DFT results

## cubic BAs (space group F-43m), C on As's site, charge -1, Td symmetry, atom: the defect's C, with 4 B as neighbours
r2SCAN results
largest eigenvalue of the on-site force-constant matrix (all other atoms held fixed): 18.3 eV/Å²
middle eigenvalue of the on-site force-constant matrix with all other atoms held fixed: 18.3 eV/Å²
minimum principal value of the onsite force-constant tensor Φ_ii (all other atoms clamped): 18.3 eV/Å²

## zinc-blende GaAs (space group F-43m), Ga on As's site next to interstitial Li, charge 0, Cs but nearly C3v symmetry, atom: the defect's Li, with 7 Ga and 3 As as neighbours
r2SCAN results
remark: a nearby empty level may soften the modes too much
largest eigenvalue of the on-site force-constant matrix (all other atoms held fixed): 3.74 eV/Å²
middle eigenvalue of the on-site force-constant matrix with all other atoms held fixed: 3.11 eV/Å²
minimum principal value of the onsite force-constant tensor Φ_ii (all other atoms clamped): 3.02 eV/Å²

## wurtzite beryllium oxide, B_Be-F_O pair, charge 0, C1 symmetry, atom: the defect's B, with 3 O and 2 Be as neighbours
r2SCAN results
largest eigenvalue of the on-site force-constant matrix (all other atoms held fixed): 34.9 eV/Å²
middle eigenvalue of the on-site force-constant matrix with all other atoms held fixed: 22.3 eV/Å²
minimum principal value of the onsite force-constant tensor Φ_ii (all other atoms clamped): 18.0 eV/Å²

## 4H-silicon carbide, Si_C-Ti_Si pair, 4H polytype, charge +3, Cs symmetry, atom: the defect's Si, with 4 C, 1 Ti and 3 Si as neighbours
r2SCAN results
remark: the ground state's spin is unsure
largest eigenvalue of the on-site force-constant matrix (all other atoms held fixed): 33.5 eV/Å²
middle eigenvalue of the on-site force-constant matrix with all other atoms held fixed: 27.8 eV/Å²
minimum principal value of the onsite force-constant tensor Φ_ii (all other atoms clamped): 23.6 eV/Å²

## wurtzite GaN (space group P63mc), P on N's site next to S on N's site, charge +1, C1 symmetry, atom: the defect's P, with 4 Ga as neighbours
r2SCAN results
largest eigenvalue of the on-site force-constant matrix (all other atoms held fixed): 24.0 eV/Å²
middle eigenvalue of the on-site force-constant matrix with all other atoms held fixed: 22.5 eV/Å²
minimum principal value of the onsite force-constant tensor Φ_ii (all other atoms clamped): 20.5 eV/Å²

## zinc-blende aluminum arsenide (space group F4̄3m, No. 216), Si_Al-Hᵢ pair, charge 0, C3v symmetry, atom: the defect's H, with 1 Si as neighbours
r2SCAN results
largest eigenvalue of the on-site force-constant matrix (all other atoms held fixed): 11.6 eV/Å²
middle eigenvalue of the on-site force-constant matrix with all other atoms held fixed: 2.85 eV/Å²
minimum principal value of the onsite force-constant tensor Φ_ii (all other atoms clamped): 2.85 eV/Å²
E_ZP(H) − E_ZP(D) in the harmonic approximation: 63 meV

## MgO (space group Fm-3m), N on O's site next to N on O's site, charge +4, C2v symmetry, atom: one of the defect's two N, with 1 N and 4 Mg as neighbours
r2SCAN results
largest eigenvalue of the on-site force-constant matrix (all other atoms held fixed): 114.3 eV/Å²
middle eigenvalue of the on-site force-constant matrix with all other atoms held fixed: 13.2 eV/Å²
minimum principal value of the onsite force-constant tensor Φ_ii (all other atoms clamped): 2.65 eV/Å²

## wurtzite aluminum nitride, C_N-C_N pair, charge +4, Cs symmetry, atom: one of the defect's two C, with 1 C and 2 Al as neighbours
r2SCAN results
largest eigenvalue of the on-site force-constant matrix (all other atoms held fixed): 75.0 eV/Å²
middle eigenvalue of the on-site force-constant matrix with all other atoms held fixed: 12.3 eV/Å²
minimum principal value of the onsite force-constant tensor Φ_ii (all other atoms clamped): 2.75 eV/Å²